Computed values

Compound & Symmetry & System & Theory & Lattice constant c [angstrom] & Crystallographic density D_x [g cm⁻³] & Mean nearest-neighbour distance [angstrom] & d_min(Ti–first shell) [angstrom] & Longest Ti bond length in the first coordination shell [angstrom] & out-of-plane strain normal to (100) [%] & observed \\
\hline
Ti5Te4 & I4/m & +1.6% biaxial strain in the (100) plane & r²SCAN & 3.817 & 6.283 & 2.805 & 2.784 & 3.001 & -1.726 & unstrained Ti5Te4 (tetragonal, I4/m): a = 10.164, c = 3.772 Å \\